DFT results

At the r²SCAN level, Li8TiP4 (#105) shows a G of 36 GPa and a Young's modulus of 86 GPa.
According to r²SCAN, Ba3Sc2V2P2O5 (#139) has a G of 50 GPa and a Young's modulus of 128 GPa.